Calculations on the reaction Co(acac)3* → Co(CH3C(O)CHC(CH2)O)(acac)2* + H* on Si-terminated CoSi2(111) precovered with 5.4 Cl per nm² (1.49 nm² cell, acac: acetylacetonate) with RPBE//rev-vdW-DF2 (remark: any barrier to entering the layer is left out) yield an E<sub>a</sub>,app (from the gas-phase reactant) of 3.09 eV.

With B2GP-PLYP-D3(BJ)//ωB97X-D3(BJ), we obtain for the gas-phase dissociative electron attachment e⁻ + PMe2(NiPr2) → PMe(NiPr2) + CH3⁻ (remark: not checked against measurements) a thermodynamic threshold (T = 0 K) of 2.96 eV.

Calculations on free-standing 2H-MoTe<sub>2</sub> ML with Zr at one Mo site and an H atom adsorbed beside it with rev-vdW-DF2 (remark: the same atoms are lower as another defect; not checked against measurements) yield a pair binding energy (neutral defects, > 0 is attractive) of 1.22 eV.

Calculations on monoclinic (P21/c) Hf0.5Zr0.5O2 with La on 6.25% of the cation sites and Ta on 6.25% of the cation sites (clamped to the polar phase's (001) plane at 0% biaxial strain, in its own lowest orientation, one quasi-random Hf14Zr14La2Ta2O64 cell) with HSE06 on r2SCAN+rVV10 geometries (remark: not checked against measurements) yield a HOMO energy relative to the polar Pca2_1 film, anion-aligned of -0.02 eV and a lowest unoccupied level relative to that of the polar Pca21 film, aligned at the anions of -0.13 eV.

Calculations on Hf(CH3)2Cp2 adsorbed on Si-terminated HfSi(210) (axes b < c < a) with RPBE//rev-vdW-DF2 (remark: the same calculation in rev-vdW-DF2 missed its lab check) yield an E<sub>ad</sub> (negative = bound) of 0.04 eV and a formation energy relative to Hf(s), CH<sub>4</sub>(g) and H<sub>2</sub>(g) of 12.71 eV.

With LAK on r2SCAN geometries, we obtain for an O atom (bonded to 2 Ga at 1.80 to 1.82 Å) in amorphous ternary oxide containing gallium and zinc in a mole ratio of 5 to 1 (melt-quench model no. 8, without defects) (remark: such values missed their lab check; a learned potential made the glass) an oxygen-17 quadrupolar coupling C_Q of 5.00 MHz.

With optB88-vdW//rev-vdW-DF2, we obtain for dissociation of adsorbed AlH(CH<sub>3</sub>) into adsorbed AlH and CH<sub>3</sub> on the Al-terminated (110) surface of D0₂₃ ZrAl<sub>3</sub> (remark: the same calculation in rev-vdW-DF2 missed its lab check) an activation energy from the adsorbed reactant of 0.54 eV.

Calculations on H interstitial at the perfect screw dislocation in Te1 Zn1 [F-43m] (1/2⟨110⟩ Burgers vector, ⟨110⟩ line direction, most stable core configuration found, defect spacing 17.3 Å along the line) with DFT (r2SCAN) (remark: this method missed its lab check in Si) yield a binding energy to the dislocation (positive = attractive) for a mid-gap Fermi level, charge state -1 at the core and +1 in the bulk of 1.69 eV, a dislocation binding energy of the defect with charge +1, positive if attractive of 0.91 eV, a dislocation binding energy of the defect with charge 0, positive if attractive of 1.63 eV and a dislocation binding energy of the defect with charge -1, positive if attractive of 1.54 eV.

With r2SCAN+rVV10, we obtain for the reaction 1/2 S2(g) → S(surface) on Ir(100) + 13.6 S/nm² (adsorbed on the bare surface) (1.18 nm² surface cell) (remark: this method missed its lab check; a rebuilt layer, which a real surface needn't reach) an avg. reaction energy, zero to current coverage of -2.06 eV and an average reaction energy from 10.2 per nm² to this coverage of -0.38 eV.

With r2SCAN+rVV10, we obtain for a B atom (bonded to 3 I, and to O of the surface) of intact adsorbed BI3 on α-cristobalite SiO2(101) with 4.9 single silanols per nm² (coverage 0.61 per nm²) a min. B-I bond distance of 2.22 Å, a longest B–I bond of 2.27 Å, a distance from adsorbate B to the bonded surface O atom of 1.52 Å and a vertical distance above the highest heavy atom of the adsorbate-free surface of 1.4 Å.

With DFT (r2SCAN), we obtain for wurtzite GaN co-doped with Zn (16.7% of cation sites) and Hf (16.7% of cation sites) ((0001) film, +2% biaxial strain, one Ga<sub>32</sub>Zn<sub>8</sub>Hf<sub>8</sub>N<sub>48</sub> SQS, lowest-barrier unconstrained switching path found, 48 f.u.) (remark: not checked against measurements) an activation barrier for ferroelectric switching of 75.8 meV per formula unit.

With TASK, we obtain for H interstitial near the a-SiO<sub>2</sub>/β-Ga<sub>2</sub>O<sub>3</sub>(010) interface (0.0 Å into the β-Ga2O3 from interface 2, bonded to 1 O at charge +1, bonded to 1 Ga at charge -1) (remark: one site in one model; shallow levels aren't counted) a favored defect charge state with the Fermi level at E<sub>V</sub> of β-Ga<sub>2</sub>O<sub>3</sub> of 1 e and a lowest-formation-energy charge state, E<sub>F</sub> at CBM of β-Ga<sub>2</sub>O<sub>3</sub> of -1 e.

Calculations on (La, Mo)-codoped t-Hf<sub>0.5</sub>Zr<sub>0.5</sub>O<sub>2</sub> (P42/nmc) with dopants on 12.5% and 6.25% of cation sites, respectively (σ = 0, single SQS configuration, Hf<sub>13</sub>Zr<sub>13</sub>La<sub>4</sub>Mo<sub>2</sub>O<sub>64</sub>) with DFT (PBEsol) (remark: the same calculation in r2SCAN+rVV10 missed its lab check; the tetragonal cell is distorted, and is tetragonal only on average) yield a tr(ε^S)/3 (static, relative) of 37.9, a minimum principal static dielectric constant (clamped, constant strain) of 24.8, an intermediate principal component of the static permittivity tensor (clamped) of 39.4 and a highest principal static relative permittivity at constant strain of 49.4.

Calculations on the reaction AlCl2* + NiCl2* → AlCl3* + NiCl* on the Al-terminated Ni2Al3(10-11) surface with rev-vdW-DF2 (remark: this method puts whole depositions too far uphill) yield a ΔE of reaction with adsorbates at infinite separation of -0.35 eV.

With TASK on r2SCAN geometries, we obtain for Pb-substituted 3C-SiC (F-43m, 1.56% of the C sublattice, dopant concentration 7.6×10²⁰ cm⁻³) (neutral dopants arranged periodically, fixed undoped r2SCAN cell, without spin-orbit interaction) (remark: not checked against measurements) a calculated host bandgap before doping of 1.990 eV.

Calculations on the reaction [Fe(C<sub>2</sub>H<sub>8</sub>N<sub>2</sub>)<sub>2</sub>(H<sub>2</sub>O)<sub>2</sub>]³⁺ + C<sub>2</sub>H<sub>8</sub>N<sub>2</sub> ⇌ [Fe(C<sub>2</sub>H<sub>8</sub>N<sub>2</sub>)<sub>3</sub>]³⁺ + 2 H<sub>2</sub>O in aqueous solution (ligand, in any protonation state: ethylenediamine) with ωB97M-V/C-PCM//B3LYP-D4 with no outer waters (remark: the same calculation in ωB97M-V/SMD missed its lab check) yield a lg K for complex formation at 25 °C of 22.1.

With r2SCAN+rVV10, we obtain for mode I cleavage on (0001) in S2 Sn1 [P-3m1] (1T polytype, cleaved between atomic planes 3.03 Å apart, S-terminated on both sides) (remark: on a k-mesh that may miss the band edges) a calculated band gap at a rigid opening of 1.05 Å of 1.86 eV, a calculated band gap at a rigid opening of 1.4 Å of 1.88 eV, a calculated band gap at a rigid opening of 1.9 Å of 1.89 eV, a calculated band gap at a rigid opening of 2.6 Å of 1.90 eV and a calculated band gap at a rigid opening of 3.6 Å of 1.90 eV.

With PBEsol on HSE06 geometries, we obtain for N on O's site next to N on O's site in monoclinic ZrO2 [P21/c] (charge +1, spin 1/2, on the O site with 3 Zr at a mean 2.09 Å and the O site with 3 Zr at a mean 2.09 Å, about C1 symmetry, nucleus: Zr with 5 O at 2.10 to 2.19 Å and 2 N at 2.11 to 2.21 Å, 2.11 Å from the atom with the most spin) (remark: the isotropic part lacks core polarization) a ⁹¹Zr anisotropic hyperfine coupling constant b (A∥ = a + 2b) of -1.73 MHz.

Calculations on the 13 non-hydroxyl O atoms (those within 4 Å of the defect) at interstitial H (charge -1; as a hydroxyl; nearest metals Ga at 2.5 Å, Ga at 2.5 Å, Ga at 2.7 Å, Ga at 2.9 Å and Zn at 2.9 Å) in amorphous InGaZnO_x (In/Ga/Zn molar ratio 1/4/1) with DFT (r2SCAN) (remark: not checked against measurements; a learned potential made the glass; metals trap two of the electrons, and in HSE06 such forms are almost never as stable as charge +1; includes a lasting rearrangement of the glass; without the cell's charged background, about 0.2 eV higher per unit of positive charge) yield an average initial-state O 1s core-level binding energy shift relative to the same atoms in the defect-free structure of -0.37 eV.

With DFT (r2SCAN), we obtain for the pair of off-center substitutional F atoms on Mo sites in Mo [Im-3m] (supercell, N<sub>sites</sub> = 108) (remark: not checked against measurements; may include binding to the vacancy beside F; the two sharing one site, which wasn't tried, may be lower; the interaction reaches far, so further shells and periodic images may matter; only an order of magnitude, with no vibrational entropy) a common logarithm of the equilibrium pair formation constant at 100 °C (pairs over the product of unbound solutes, each normalised per host atom, at infinite dilution) of 28.2 and a common logarithm of the equilibrium pair formation constant at 400 °C (pairs over the product of unbound solutes, each normalised per host atom, at infinite dilution) of 15.4.

With DFT (r2SCAN), we obtain for a Zn atom (bonded to 4 O; 2.70 Å from the defect) at interstitial H (charge +1; as a hydroxyl; nearest metals Ga at 2.5 Å, In at 2.7 Å, Zn at 2.7 Å, Zn at 2.7 Å and Zn at 2.9 Å) in amorphous InGaZnO_x (In/Ga/Zn molar ratio 1/1/2) (remark: not checked against measurements; a learned potential made the glass; without the cell's charged background, about 0.2 eV higher per unit of positive charge; with the core hole its sign may differ) a Zn 1s binding energy shift without final-state effects, relative to the Zn average in the defect-free film of 0.34 eV and an initial-state ΔBE(Zn 1s) vs. the same atom without the defect of 0.35 eV.

Calculations on Si2 Ti1 [Cmcm] (C49 phase (a < c < b setting), uniaxial tensile stress along [001], all other stress components relaxed) with DFT (r2SCAN) yield a frequency of the softest non-translational phonon mode in a small supercell under 10% tensile strain (negative values denote imaginary modes) of 3.37 THz and a frequency of the softest non-translational phonon mode in a small supercell under 12.5% tensile strain (negative values denote imaginary modes) of 2.36 THz.

With DFT (r2SCAN), we obtain for Be1 O1 [P6<sub>3</sub>mc] (wurtzite-type, stretched along [2-1-10] with transverse and shear stresses relaxed to zero) a [0001] lateral strain at a longitudinal tensile strain of 1% of -0.1 %, a [0001] lateral strain at a longitudinal tensile strain of 2.5% of -0.3 %, a [0001] lateral strain at a longitudinal tensile strain of 5% of -0.7 %, a [0001] lateral strain at a longitudinal tensile strain of 7.5% of -1.1 %, a [0001] lateral strain at a longitudinal tensile strain of 10% of -1.5 % and a [0001] lateral strain at a longitudinal tensile strain of 12.5% of -1.9 %.

With RPBE, we obtain for N1 Ti2 [P4<sub>2</sub>/mnm] (anti-rutile-type structure, in tension along [001], other stresses relaxed) a Cauchy stress at 30% tensile strain of 36.3 GPa, a Cauchy stress at 32.5% tensile strain of 35.9 GPa and a Cauchy stress at 35% tensile strain of 35.4 GPa.

Calculations on Al on Hf's site next to interstitial H in HfO2 [Pca21] (charge +1, spin 1/2, about C1 symmetry) with r2SCAN on HSE06 geometries (remark: a lower, rearranged state exists; the electron may be partly the host's own) yield a sum of Al atomic spin populations of 0.00 electrons, a sum of H atomic spin populations of 0.00 electrons, a sum of Hf atomic spin populations of -0.03 electrons and a sum of O atomic spin populations of 1.03 electrons.

Calculations on the ligand redistribution SiH<sub>3</sub>I(g) + BH<sub>3</sub>(g) → SiH<sub>4</sub>(g) + BH<sub>2</sub>I(g) with CCSD(T)//ωB97X-D3(BJ) (remark: not checked against measurements) yield a H(products) − H(reactants) at 298 K of -1.4 kJ mol⁻¹.

Calculations on vacancy-assisted K migration in B2 Hf1 [P6/mmm] (replacing hafnium, with a hafnium-site vacancy as its partner) with RPBE on r2SCAN geometries (remark: not checked against measurements; may not be converged with the cell's size) yield a solute–vacancy binding energy (positive = attractive) of -0.48 eV.

With PBEsol + harmonic transition-state theory on rescaled r2SCAN geometries and vibrations, we obtain for interstitial F (F<sub>i</sub>) diffusion in C1 W2 [P-31m] (slowest direction, parallel to [001]) (remark: not checked against measurements; most of the impurity would be trapped at vacancies, so a measured diffusivity would be lower; reaching this path from the most stable site may cost more) a log₁₀ D (D in m²/s) at 100 °C of -38.5, a log₁₀ D (D in m²/s) at 400 °C of -24.4, a log₁₀ D (D in m²/s) at 800 °C of -17.9, a diffusion E<sub>a</sub> (local Arrhenius slope, 400 °C) of 2.35 eV and a log10 of the diffusion pre-exponential factor D<sub>0</sub> (m²/s) at 400 °C of -6.9.

With hybrid DFT (HSE06), we obtain for the Cl–Si complex (Cl<sub>O</sub>–Si<sub>Al</sub>) in α-Al<sub>2</sub>O<sub>3</sub> (most favourable atomic arrangement for each defect charge) (remark: the pair may not be bound; not checked against measurements) a relaxation volume (charge state +2, electron reservoir at the VBM) of 10.3 Å3, a relaxation volume at charge +2, Fermi level at the bottom of the conduction band of 26.7 Å3, a ∂E^f/∂ε<sub>biax</sub>, (001) plane, tensile ε > 0, q = +2, E<sub>F</sub> = VBM of -85 meV/%, a minimum ∂E<sub>form</sub>/∂ε over orientations, uniaxial tension along [100] with lateral relaxation, charge state +2, Fermi level at E<sub>v</sub> of -38 meV/% and a maximum strain derivative of the defect formation energy over orientations, uniaxial tension along [100], charge state +2, Fermi level at the VBM of -16 meV/%.

Calculations on the reactant complex of the gas-phase ligand exchange RhHCl2 + SiH4 → RhH2Cl + SiH3Cl (triplet) with ωB97X-D3(BJ) yield a r(Si–Cl) for the bond made in the reaction of 3.55 Å and a Si-Cl Mayer bond order (bond formed by the reaction) of 0.00.

Calculations on a Zn atom (bonded to 4 O; 2.71 Å from the defect) at interstitial H (charge -1; as a hydroxyl; nearest metals Zn at 2.5 Å, Zn at 2.6 Å, Ga at 2.6 Å, Zn at 2.7 Å and Zn at 3.0 Å) in amorphous InGaZnO_x (In/Ga/Zn molar ratio 5/1/6) with DFT (r2SCAN) (remark: not checked against measurements; a learned potential made the glass; it may ionize in a larger cell; metals trap two of the electrons, and in HSE06 such forms are almost never as stable as charge +1; includes a lasting rearrangement of the glass; without the cell's charged background, about 0.2 eV higher per unit of positive charge; with the core hole its sign may differ) yield a Zn 1s binding energy shift without final-state effects, relative to the Zn average in the defect-free film of 0.08 eV and an initial-state ΔBE(Zn 1s) vs. the same atom without the defect of 0.46 eV.

With RPBE on rescaled r2SCAN geometries, we obtain for an additional O atom in a-Ta<sub>50</sub>Si<sub>20</sub>N<sub>30</sub> (averaged over models, preferred site half filled, in equilibrium with ³O<sub>2</sub> as an ideal gas) (remark: not checked against measurements; a most stable site has a host atom moved to another place, and a lower one may have been missed; the glass itself settled at a site, which makes this unsure; a site's energy may be too low, if the glass itself settled; a learned potential made the glass) a log₁₀(P<sub>gas</sub>/1 bar) at T = 25 °C of -92.9, a log₁₀(P<sub>gas</sub>/1 bar) at T = 100 °C of -72.3 and a log₁₀(P<sub>gas</sub>/1 bar) at T = 400 °C of -35.9.